Task: estimate the DFT-PBEsol result for zinc-blende Si$_{0.5}$Ge$_{0.5}$ (remark: doubtful: it includes the strain energy of another functional's geometry).
Answer: relative energy E$_{rel}$ (reference: P21 structure) 2.73 meV/atom

Task: estimate the DFT-PBE result for ordered Hf$_{0.5}$Zr$_{0.5}$O$_2$ in Cmmm, no. 65 (remark: doubtful: it includes the strain energy of another functional's geometry).
Answer: relative energy E$_{rel}$ (reference: P21 structure) 32.80 meV/atom